Q: What does rVV10 give for HfSn<sub>2</sub>Se<sub>5</sub>Te [Cm, monoclinic] (constrained to the HfPt<sub>2</sub>Se<sub>5</sub>Te lattice)?
A: The calculated band gap is 0.00 eV.

Q: What does optPBE-vdW give for Ba2HFI2 [P-4m2] (+1.6% uniaxial strain along [110], other dimensions held)?
A: The calculated band gap is 3.75 eV.

Task: estimate the HSEsol result for HfTaInAl [P4mm, tetragonal].
Answer: calculated band gap 0.00 eV

Task: estimate the HSE06 result for Li<sub>2</sub>SnGeS<sub>4</sub> [I-42m, tetragonal].
Answer: calculated band gap 2.27 eV